DFT results

When the etch step (*O)3Si(OH) + HF(g) + NH3(g) → (*O)2SiF(OH) + *OH + NH3(g) (HF breaking the Si-O back bond, with NH3 as the proton's relay) on amorphous SiO2 with an OH coverage of 4.1 nm⁻² (site with one Si atom initially bonded to four O atoms (1.60, 1.63, 1.64, 1.64 Å), 1.45 nm² surface cell) is calculated with RPBE//r2SCAN+rVV10 (remark: r2SCAN+rVV10 missed its lab check on barriers; a higher saddle may lie on the way; one patch of a glass that a learned potential made; one site of one small amorphous model; the saddle covers only a later part of the step; the surface is metastable, as it has a lower form), the forward activation barrier starting from the adsorbed reactant is 1.28 eV and the ETS relative to the separated reactants is 0.08 eV.

We ran RPBE//r2SCAN+rVV10 on the etch step (*Si)(*SiH)Si(OH)2 + H2O(g) + NH3(g) → (*Si)Si(OH)3 + *SiH2 + NH3(g) (H2O breaking the Si-Si chain bond, with NH3 as the proton's relay; once the site has reacted with 1 H2O) on hydrogen-terminated silicon (110) with one Si-H bond per top-layer atom (cell area 1.25 nm²) (remark: r2SCAN+rVV10 missed its lab check on barriers; a higher saddle may lie on the way; other bonds change too; the saddle covers only a later part of the step) and found that its activation barrier from an intermediate is 2.00 eV and its ETS (relative to separated reactants) is 1.45 eV.

When the etch step (*Ge)2GeI2 → the surface without it + GeI2(g) (GeI2 leaving; once the site has reacted with 1 HI) on Ge(111), with one H on each top Ge atom (1.25 nm² cell) is calculated with HSE06-D3(BJ)//r2SCAN+rVV10 (remark: r2SCAN+rVV10 missed its lab check on barriers; the saddle may be that of another motion), the activation barrier is 1.57 eV and the overall activation energy with desorption included, taken as the largest climb from any state to a later one is 2.55 eV.